{"compound": "La2GaAl4Si (lanthanum gallium aluminum silicide)", "space_group": "Amm2, No. 38", "method": "HSE12s", "remark": "doubtful", "mean density of states in a window of roughly ±0.4 eV centred on EF [states/eV per atom]": 0.229, "energy of mixing ΔE_mix (reference states: La2GaAl5 and La2GaSi5, both in space group Amm2) [meV per atom]": -32.57}
{"compound": "Sn3Te2S2", "space_group": "P-1, No. 2", "method": "r2SCAN+D3(BJ)", "mean density of states in a window of roughly ±0.4 eV centred on EF [states/eV per atom]": 0.347}